Compound	Symmetry	System	Theory	Remark	Result
AcScTeO6	P312	+1% uniaxial strain along [0001]	hybrid DFT (HSE06)	without LO-TO splitting	highest Γ-point phonon frequency 717 cm⁻¹
intermetallic YScCdAg	P4mm, #99	-	hybrid DFT (HSE06)	doubtful: it includes the strain energy of another functional's geometry	enthalpy of formation -0.34 eV atom⁻¹
SnGa3CN3	Pm, #6	-	PET-OMat-S (machine-learned potential)	-	softest optical mode frequency at q = 0 (negative if unstable) 114.0 cm⁻¹
lanthanum zinc germanide (LaZnGe3)	I-4m2, #119	-	DFT (r2SCAN)	-	enthalpy of formation -0.30 eV atom⁻¹
chromium cadmium aluminum fluoride (CrCdAlF6)	P312, #149	-	r2SCAN+SOC	-	largest local magnetic moment (spin contribution) 2.856 Bohr magnetons; maximum absolute local orbital moment 0.026 Bohr magnetons
Nb5VAl2	I4/mmm	-	PET-OMat-S (machine-learned potential)	-	transverse sound velocity vt of the polycrystalline aggregate 2.658 km/s; elastic-constant Debye temperature TD 345.2 K
Ta5Hg	P4/mmm	-	WC	-	calculated band gap 0.00 eV
silver nickel aluminum oxide (AgNi2AlO4)	I-42m, #121	(110) plane strained biaxially by -1.2%	PBEsol+U	-	net magnetization 0.50 Bohr magnetons per atom
rubidium lithium oxide (RbLiO2)	P6_3/mmc, #194	-	DFT (PBEsol)	-	softest optical mode frequency at q = 0 (negative if unstable) -129.2 cm⁻¹; direction-averaged optical dielectric constant 3.032; n∞ (orientational average) 1.741; Δn (ne − no) 0.175
intermetallic BaAgInGa2	Imm2, #44	-	DFT (PBEsol)	-	isotropic aggregate VP 3.579 km/s; transverse sound velocity vt of the polycrystalline aggregate 1.946 km/s; elastic-constant Debye temperature TD 224.7 K
magnesium zirconium silicide (MgZr2Si)	P4/mmm, #123	-	DFT (r2SCAN)	-	ρλ figure of merit for basal-plane transport 9.716 10⁻¹⁶ Ω m²; out-of-plane (c-axis) ρλ product 10.87 10⁻¹⁶ Ω m²
intermetallic MgCdZn2	Cmmm, #65	-	DFT (r2SCAN)	-	average volume per atom 17.8 Å³/atom